First-principles data

Calculations on Ir3CuAl12 in Pmm2 (at 5 GPa) with PBE yield a density of states within about 0.4 eV of the Fermi level of 0.253 states/eV per atom. Calculations on cobalt nickel silicide (Co3NiSi8) in Cmmm (at 4 GPa) with RPBE yield a density of states within about 0.4 eV of the Fermi level of 0.274 states/eV per atom.